## vanadium in place of an titanium atom in amorphous TiB$_2$, mean value over the sites sampled
RPBE on r2SCAN geometries results
remark: not checked against measurements; a learned potential made the glass; sites were chosen for an easy hop of the host's atom
binding energy to a neighbouring Ti vacancy (positive if they attract): -0.07 eV
barrier to hop into a neighbouring Ti vacancy: 1.95 eV
activation energy of the vacancy hop relative to Ti's own (barrier difference less binding): 0.34 eV

## potassium in place of an titanium atom in amorphous Ti$_{42}$Si$_8$N$_{50}$, mean value over the sites sampled
PBEsol on r2SCAN geometries results
remark: not checked against measurements; a learned potential made the glass; some hops differ from the host atom's; only 1 site gave a value; sites were chosen for an easy hop of the host's atom
binding energy to a neighbouring Ti vacancy (positive if they attract): 0.55 eV

## silicon in place of an titanium atom in amorphous TiSi, mean value over the sites sampled
r2SCAN meta-GGA results
remark: not checked against measurements; a learned potential made the glass; some hops differ from the host atom's; only 2 sites gave a value; sites were chosen for an easy hop of the host's atom
binding energy to a neighbouring Ti vacancy (positive if they attract): -0.27 eV
activation energy of the vacancy hop relative to Ti's own (barrier difference less binding): -0.31 eV